Relaxed structures from a DFT study of As on Te's site next to In on Cd's site in CdTe (F-43m)

They can include metastable forms, forms that only their symmetry keeps from distorting, and reference structures, such as a clean host or a free molecule. Many lattices were held, and may come from another functional. Learned potentials proposed many of the starting structures, and made any amorphous part.

A supercell with the defect (1 As, 107 Cd, 1 In and 107 Te atoms), relaxed in r2SCAN:
216
Lattice="0 0 19.6721 0 19.6724 0 -19.6724 0 0" pbc="T T T"
Cd -19.666 0.01 0.002
Cd -13.119 0.008 0.001
Cd -6.557 0.003 0.002
Cd -16.395 3.313 0
Cd -9.844 3.283 0.001
Cd -3.268 3.288 0
Cd -13.149 6.558 0
Cd -9.846 9.83 0.002
Cd -13.124 13.103 0
Cd -6.558 13.111 0.002
Cd -9.839 16.393 0.002
Cd -3.274 16.394 0.002
Cd -19.579 6.695 0.136
Cd -16.529 9.742 0.136
Te -4.913 1.645 1.637
Te -18.031 1.65 1.638
Te -11.487 1.651 1.646
Te -8.197 4.92 1.64
Te -1.615 4.928 1.62
As -18.024 8.189 1.633
Te -11.486 8.195 1.638
Te -4.915 8.197 1.64
Te -14.764 11.451 1.621
Te -8.201 11.474 1.637
Te -11.481 14.75 1.637
Te -4.898 14.734 1.642
Te -18.033 14.751 1.64
Te -14.756 18.033 1.64
Te -8.194 18.03 1.642
Te -1.638 18.037 1.637
Te -14.798 4.961 1.665
Te -1.596 11.432 1.667
In -19.519 9.684 3.127
Cd -3.266 6.536 3.245
Cd -16.529 6.692 3.187
Cd -16.373 13.102 3.245
Cd -16.396 0.01 3.272
Cd -9.841 0.005 3.274
Cd -3.279 0.004 3.277
Cd -13.144 3.308 3.266
Cd -6.551 3.286 3.277
Cd -0.002 3.29 3.28
Cd -9.846 6.56 3.272
Cd -13.126 9.839 3.281
Cd -6.569 9.829 3.271
Cd -9.84 13.115 3.277
Cd -3.268 13.104 3.302
Cd -19.665 16.405 3.271
Cd -13.122 16.387 3.277
Cd -6.548 16.385 3.274
Te -14.753 1.642 4.915
Te -8.194 1.643 4.914
Te -1.637 1.639 4.916
Te -18.014 4.928 4.894
Te -11.478 4.917 4.915
Te -4.905 4.93 4.916
Te -14.764 8.178 4.894
Te -8.2 8.195 4.917
Te -1.596 8.223 4.875
Te -18.059 11.432 4.876
Te -11.475 11.474 4.917
Te -4.925 11.471 4.913
Te -14.767 14.741 4.916
Te -8.195 14.753 4.914
Te -1.634 14.761 4.913
Te -18.031 18.037 4.917
Te -11.479 18.03 4.914
Te -4.917 18.032 4.914
Cd -16.394 3.288 6.546
Cd -19.639 6.536 6.544
Cd -13.124 6.558 6.546
Cd -16.372 9.803 6.545
Cd -3.268 9.86 6.546
Cd -0.024 13.104 6.547
Cd -13.117 0.002 6.553
Cd -6.558 0.001 6.554
Cd 0.002 0.004 6.557
Cd -9.838 3.281 6.553
Cd -3.276 3.276 6.554
Cd -6.558 6.559 6.553
Cd -9.84 9.834 6.557
Cd -13.113 13.112 6.554
Cd -6.563 13.118 6.56
Cd -16.396 16.394 6.553
Cd -9.837 16.395 6.554
Cd -3.281 16.399 6.56
Te -18.03 1.645 8.192
Te -11.476 1.64 8.196
Te -4.916 1.64 8.195
Te -14.754 4.918 8.196
Te -8.195 4.921 8.195
Te -1.637 4.93 8.184
Te -18.033 8.197 8.194
Te -11.481 8.194 8.192
Te -4.898 8.2 8.177
Te -14.766 11.473 8.184
Te -8.195 11.472 8.196
Te -1.634 11.47 8.204
Te -18.036 14.734 8.177
Te -11.476 14.753 8.195
Te -4.917 14.753 8.196
Te -14.757 18.031 8.195
Te -8.197 18.033 8.195
Te -1.636 18.032 8.196
Cd -16.396 0.003 9.835
Cd -9.837 0.001 9.836
Cd -3.276 0.001 9.837
Cd -13.116 3.28 9.837
Cd -6.557 3.281 9.836
Cd 0.002 3.286 9.829
Cd -16.391 6.555 9.837
Cd -9.839 6.56 9.835
Cd -3.275 6.559 9.836
Cd -19.664 9.828 9.847
Cd -13.122 9.835 9.829
Cd -6.548 9.832 9.827
Cd -16.395 13.111 9.837
Cd -9.837 13.112 9.836
Cd -3.281 13.117 9.841
Cd -19.668 16.385 9.827
Cd -13.117 16.393 9.836
Cd -6.558 16.394 9.836
Te -14.757 1.641 11.478
Te -8.197 1.64 11.476
Te -1.636 1.642 11.473
Te -18.034 4.919 11.476
Te -11.477 4.921 11.478
Te -4.916 4.921 11.474
Te -14.755 8.198 11.476
Te -8.193 8.199 11.473
Te -1.637 8.194 11.479
Te -18.03 11.474 11.48
Te -11.478 11.472 11.472
Te -4.917 11.472 11.474
Te -14.757 14.752 11.474
Te -8.197 14.753 11.475
Te -1.636 14.753 11.474
Te -18.035 18.03 11.473
Te -11.477 18.033 11.476
Te -4.916 18.033 11.476
Cd -19.669 0.005 13.12
Cd -13.117 0.002 13.116
Cd -6.557 0.001 13.116
Cd -16.395 3.282 13.123
Cd -9.838 3.281 13.116
Cd -3.275 3.28 13.116
Cd -19.666 6.56 13.125
Cd -13.118 6.559 13.122
Cd -6.557 6.56 13.118
Cd -16.396 9.83 13.125
Cd -9.841 9.833 13.119
Cd -3.279 9.834 13.118
Cd -13.116 13.111 13.116
Cd -6.558 13.112 13.115
Cd 0.002 13.115 13.119
Cd -16.396 16.393 13.118
Cd -9.837 16.394 13.116
Cd -3.276 16.394 13.116
Te -11.478 1.641 14.757
Te -4.917 1.64 14.755
Te -18.039 1.65 14.766
Te -14.761 4.925 14.764
Te -8.199 4.921 14.756
Te -1.636 4.917 14.757
Te -18.031 8.195 14.765
Te -11.486 8.203 14.766
Te -4.913 8.194 14.76
Te -14.753 11.472 14.757
Te -8.193 11.472 14.758
Te -1.637 11.474 14.754
Te -18.03 14.749 14.76
Te -11.476 14.753 14.755
Te -4.916 14.752 14.755
Te -14.757 18.035 14.756
Te -8.197 18.033 14.756
Te -1.636 18.03 14.758
Cd -16.395 0.008 16.397
Cd -9.838 0.002 16.395
Cd -3.275 0.002 16.395
Cd -19.66 3.307 16.422
Cd -13.119 3.283 16.397
Cd -6.559 3.28 16.395
Cd -16.394 6.558 16.427
Cd -9.844 6.558 16.397
Cd -3.267 6.558 16.402
Cd -13.143 9.824 16.422
Cd -6.551 9.835 16.4
Cd -0.002 9.838 16.404
Cd -16.393 13.103 16.402
Cd -9.838 13.111 16.395
Cd -3.275 13.112 16.391
Cd -13.116 16.395 16.395
Cd -6.557 16.393 16.395
Cd 0.001 16.387 16.4
Te -14.762 1.649 18.04
Te -8.199 1.641 18.036
Te -1.636 1.642 18.032
Te -11.485 4.925 18.04
Te -4.917 4.918 18.033
Te -8.197 8.198 18.035
Te -1.615 8.177 18.043
Te -18.013 11.451 18.043
Te -11.478 11.472 18.032
Te -4.904 11.473 18.046
Te -1.637 14.74 18.046
Te -14.754 14.753 18.033
Te -8.195 14.752 18.036
Te -18.034 18.033 18.035
Te -11.478 18.035 18.036
Te -4.915 18.032 18.036
Te -18.059 4.962 18.076
Te -14.797 8.222 18.076
Cd -6.559 6.555 19.669
Cd -3.265 9.803 19.651
Cd -19.639 13.101 19.651
Cd -16.391 16.395 19.669
